Computed values

crystalline ZnSe (F-43m) containing 6.25 Cu_Zn impurities per hundred Zn sites (1.4×10²¹ cm⁻³) (periodic dopants in charge state q = 0, undoped lattice parameters from r2SCAN, w/o SOC) was studied in HSE06 on r2SCAN geometries (remark: this method missed its lab check), where its calculated band gap change of the undoped host at the same hole concentration in a jellium background equals 0.000 eV, its optical band gap widening (undoped host, same hole concentration, jellium background) equals 0.448 eV, its hole optical effective mass (undoped host, same hole concentration, jellium background) equals 0.691 m0 and its unscreened free-carrier plasma energy of the dopant-free host under p-type jellium doping to the same carrier concentration equals 1.66 eV. polar orthorhombic (Pca21) Hf0.5Zr0.5O2 with Y on 3.12% of the cation sites and P on 3.12% of the cation sites (stress-free, one quasi-random Hf15Zr15YPO64 cell, single domain, axis 1 the long one and 3 along the polarization as counted from fluorite) was studied in PBEsol (remark: not checked against measurements), where its elastic stiffness C$_{11}$ equals 336 GPa, its elastic stiffness C$_{22}$ equals 353 GPa, its elastic stiffness C$_{33}$ equals 349 GPa, its elastic stiffness C$_{23}$ equals 130 GPa, its elastic stiffness C$_{13}$ equals 113 GPa and its elastic stiffness C$_{12}$ equals 134 GPa. Within DD-r2SCAN, magnesium at the hafnium position complexed with hydrogen in an interstitial position in HfZrO$_{4}$ (space group Pc, #7) (spin state with total moment 1 μB for defect charge -2 and 0 μB for defect charge -3) (remark: one charge is never the lowest (negative U); the pair isn't bound at some charges) is found to have an ε(2-/3-) − E$_{v}$ of 3.62 eV and an E$_{c}$ − ε(2-/3-) of 2.71 eV. Within r2SCAN+rVV10, the reaction O-BF2* + H2O → O-BF(OH)* + HF (co-reactant's ligand exchange; following O-H* + BF3 → O-BF2* + HF; the grafted B is bonded to one O of the surface) on (101) face of α-cristobalite (SiO$_{2}$) bearing 4.9 single silanols (≡Si–OH) per square nanometre (periodic cell with a 1.63 nm² cross section) is found to have a ΔZPE‡ relative to the adsorbed pre-reaction complex of -0.09 eV, a ZPE contribution to the barrier height measured from the separated reactants of 0.06 eV, a ΔE$_{ZPE}$ for reactant adsorption before reaction of 0.15 eV and a zero-point energy correction to the reaction energy (separated reactants to separated products) of 0.00 eV. Within r2SCAN, an O atom (bonded to 2 Ga and 1 Zn; 1.80 Å from the defect) at interstitial H (charge +1; as a hydroxyl; nearest metals Ga at 2.4 Å, Zn at 2.5 Å, Ga at 2.6 Å, Ga at 3.0 Å and Ga at 3.1 Å) in amorphous gallium zinc oxide with an atomic Ga:Zn ratio of 2:1 (remark: not checked against measurements; a learned potential made the glass; without the cell's charged background, about 0.2 eV higher per unit of positive charge; with the core hole its sign may differ) is found to have an initial-state ΔBE(O 1s) vs. the O mean in the defect-free film of 0.38 eV and a defect-induced initial-state shift in the O 1s binding energy of the same atom of 0.62 eV. Within TASK on r2SCAN geometries, Zn$_{2}$SnO$_{4}$ (P$_{4122}$) doped with 3.1×10^21 cm^-3 Ga on Zn sites (12.5% substitution) (r2SCAN cell dimensions of the dopant-free crystal, periodic neutral dopants on 6-coordinate sites with O ligands, local point group 2, spin-orbit effects excluded) (remark: not checked against measurements; another form is close in energy, and other methods may prefer it) is found to have a Fermi energy measured from the bottom of the conduction band of 1.823 eV. Within r2SCAN molecular dynamics, the recoil ejection of CuO from the surface of initially adsorbate-free Cu(111) slab with O added at an areal density of 4.6 nm⁻² (whole CuO group kicked away from the surface along its normal, ligands shared with neighbours included, 9 Cu-Cu and 2 O-Cu surface bonds, Cu 1.10 Å below the topmost atom, 0.66 nm² slab cell at 0 K, single trajectory, 7.869 eV recoil) is found to have an outward z-displacement of CuO at time 13.34 fs of 0.570 Å, an outward z-displacement of CuO at time 26.01 fs of 1.05 Å, an outward z-displacement of CuO at time 41.71 fs of 1.55 Å, an outward z-displacement of CuO at time 61.47 fs of 2.05 Å, an outward z-displacement of CuO at time 81.3 fs of 2.57 Å and an outward z-displacement of CuO at time 99.22 fs of 3.01 Å. Within r2SCAN, Li on Ni's site in amorphous Ni50Zr50 (mean over sites) (remark: not checked against measurements; a learned potential made the glass; only 2 sites gave a value) is found to have a substitution energy relative to bulk Li and bulk Ni of 1.77 eV.